Calculated properties

crystal  symmetry  case  theory  remark  result
copper germanide  P63/mmc, #194  (0001) surface plane, thickness t = 12.5 Å  r2SCAN meta-GGA  -  density of states N(E) averaged over approximately EF ± 0.2 eV 0.285 states/eV per atom
MgPt7  Fm-3m, #225  Pd_Pt defect (next to 12 Pt), on 1 of 28 sublattice sites  HSE06 hybrid DFT  -  density of states N(E) averaged over approximately EF ± 0.4 eV 0.837 states/eV per atom
Ti2VMoC4  R3m, #160  -  r2SCAN meta-GGA  -  density of states N(E) averaged over approximately EF ± 0.2 eV 0.439 states/eV per atom
SnGe2SiO8  P2/m, #10  -  MACE-MPA-0+D3(BJ) (machine-learned potential)  -  V/N 10 A^3/atom
Co2PtNi  I4/mmm, #139  -  PET-OMat-S (machine-learned potential)  -  incompressibility 166 GPa
Ru2PtGa3  P4/mmm  -  PET-OMAD-S (machine-learned potential)  without LO-TO splitting  ω_max(Γ) 232 cm⁻¹
Ca4Au3Sb  I4/mmm, #139  Pt_Au defect (14-fold site), on 1 of 12 sublattice sites  r2SCAN meta-GGA  -  lattice parameter a 5.245 Å; lattice constant c 14.34 Å; mean dopant–neighbour distance over the 14 closest atoms 3.348 Å; change in cell volume per atom -0.678 %
Zr2SnPtSe8  P3m1, #156  Se_i^{0} defect, supercell size: 36 atoms  rVV10  -  density of states N(E) averaged over approximately EF ± 0.4 eV 0.185 states/eV per atom
TiSn2PtSe8  P3m1  neutral O interstitial, 36-atom cell  B3LYP  -  theoretical largest eigenvalue gap in the neighborhood of the Fermi level 0.780 eV; theoretical E_gap (HOMO-LUMO) 0.780 eV
LaScP2  R-3m, #166  -  DFT (PBEsol)  -  density of states N(E) averaged over approximately EF ± 0.2 eV 0.148 states/eV per atom
ZrVI6  P-31m, #162  Te_I defect, on 1 of 18 sublattice sites  rVV10  not the ground state  substitution energy 1.4 eV
PtSnS  Pca21  (100) surface, 12.2 Å film  HSE06 hybrid DFT  -  average nearest-neighbour interatomic distance 2.426 Å; separation of the film's two opposite outermost atomic planes 10.65 Å; shortest interatomic distance 2.338 Å